First-principles data

With r2SCAN, we obtain for the (110) surface of Cu2InAlSe4 (space group I-4) (ending in Se over CuAl, from the bulk band edges) an electron affinity of 4.57 eV.
Calculations on N on O's site next to Ti on Zr's site in monoclinic ZrO2 (space group P21/c) with HSE06 (remark: shallow levels aren't counted) yield a lowest stable charge of -2 e.